First-principles data

r2SCAN meta-GGA run on Ga₃RhSc₂ in P6₃/mmc finished: real part ε1 of the complex permittivity for 633 nm light = 4.7, absorptive part ε2 of the complex permittivity for 633 nm light = 22
r2SCAN meta-GGA run on C₂Hf₃ScSn₂ in P3m1 finished: real part ε1 of the complex permittivity for 633 nm light = 3.7, absorptive part ε2 of the complex permittivity for 633 nm light = 16
r2SCAN meta-GGA run on Au₂Ba₄Pd in C2/m finished: real part ε1 of the complex permittivity for 633 nm light = -4.4, absorptive part ε2 of the complex permittivity for 633 nm light = 8.5
r2SCAN meta-GGA run on In₂NiPt₂ZnZr₃ in Amm2 finished: real part ε1 of the complex permittivity for 633 nm light = 5.3, absorptive part ε2 of the complex permittivity for 633 nm light = 27